| compound | space group | method | remark | E_mix (ref. PdPtGe2 and PdPtSi2, both Pmc21) [meV/atom] |
|---|---|---|---|---|
| Pt2Pd2SiGe3 | Pm | LAK | doubtful: it includes the strain energy of another functional's geometry | 8.904 |